Simulation summary

[r2SCAN+rVV10] amorphous SiBCN with 8% H (modelled as Si28B24N54C8H10), reaction B-C + H2 → B-H + H-C of one molecule with one B-C bond, at one 1.55 Å bond picked as typical, with the attacked B bonded to 2 N and 1 C, and the leaving C to 2 B and 2 Si at angles of 99°, 111° and 118° to the bond, with the molecule beside it, before it reacts (remark: the glass is a bond-switching model): distance between the attacked B and the leaving C = 1.55 Å, r(B_attacked–H_mol) for the molecule's attacking atom = 2.67 Å, distance between the attacking H of the molecule and the transferred H = 0.75 Å, internuclear distance r from the migrating H to the leaving-group C = 3.21 Å